First-principles data

r2SCAN+rVV10 predicts that Mo$_{5}$S$_{2}$Se$_{6}$Te$_{2}$ in P3m1, #156 has a cell volume per atom of 21 Å³ per atom.
HSE gives Na$_{2}$RuZnC$_{6}$N$_{6}$ in Fm$\bar{3}$m, #225 a heat of formation of 0.0 eV per atom.
r²SCAN predicts that Cd5HgSTe5 in P3m1 (remark: doubtful) has a lattice thermal conductivity (κ$_{xx}$ + κ$_{yy}$ + κ$_{zz}$)/3 at room temperature of 1.564 W/m-K, a basal-plane (⊥ c) lattice thermal conductivity at room temperature of 1.728 W/m-K and an average κ$_{L}$ at room temperature (isotopically pure) of 1.576 W/m-K.
GGA-PBEsol gives ReIr3 in P63/mmc a heat of formation of -0.1 eV per atom.
HISS gives Ga6Se5S in P3m1 a calculated band gap E$_{g}$ of 2.2 eV.
MACE-MPA-0 (machine-learned potential) gives NbNi$_{2}$Si$_{2}$ in I4/mmm, #139 an isotropic shear modulus μ (Hill approximation) of 71.77 GPa, a Hill-averaged Young's modulus of 190.4 GPa, an elastic stiffness c11 of 242.1 GPa, an elastic stiffness c12 of 150.5 GPa, an elastic stiffness c13 of 146.7 GPa and an elastic stiffness c33 of 281.3 GPa.
LDA predicts that Y$_{3}$Co$_{2}$Ga in P4/mmm, #123 (-0.75% biaxial strain in the (001) plane) (remark: doubtful) has a magnetization M of 0.1 μB per atom.
MACE-MPA-0 (machine-learned potential) predicts that SrLu$_{2}$O$_{4}$ in Fd$\bar{3}$m, #227 has a heat of formation of -3.6 eV per atom.
LAK predicts that Hf3In in Pm-3n has a cell volume per atom of 23 Å³ per atom.
TASK gives Na$_{2}$CdCl$_{4}$ in Cmmm, #65 (on the lattice of Na2CdBr4) a calculated direct band gap of 5.925 eV.
GGA-PBEsol gives Hf$_{2}$ZrAu$_{3}$Ag$_{3}$Zn$_{3}$ in Imm2, #44 a heat of formation of -0.3 eV per atom.
r²SCAN gives KCaI$_{2}$Br in P1, #1 a static dielectric constant κ of 6.